| crystal | symmetry | method | remark | result |
|---|---|---|---|---|
| tetragonal Sc5 Si2 Te1 | I4/mcm, tetragonal | r2SCAN | - | mean atoms-in-molecules (AIM) basin volume for Sc 13.8 Å³; mean atoms-in-molecules (AIM) basin volume for Si 28.4 Å³; mean atoms-in-molecules (AIM) basin volume for Te 37.9 Å³ |
| rhombohedral O4 Pm1 Pu1 | R3̄m, rhombohedral | HSE06 | 4f levels left out | computed energy band gap 2.6 eV |
| tetragonal Al2 Pt5 Y1 | I4/mmm, tetragonal | r2SCAN | - | average imaginary part of the interband relative permittivity (800–2500 nm) 25 |
| trigonal Ca1 Ga2 Pt2 Ti1 | P3̄m1, trigonal | r2SCAN | - | zz component of the Ca electric-field-gradient tensor in its principal axis system -2.24 ×10²¹ V/m²; Ca-site field-gradient asymmetry parameter 0.00; unsigned quadrupole coupling constant (QCC) of Ca 2.21 MHz; highest NQR transition frequency for Ca 0.474 MHz; zz component of the Ti electric-field-gradient tensor in its principal axis system 1.66 ×10²¹ V/m²; Ti-site field-gradient asymmetry parameter 0.00 |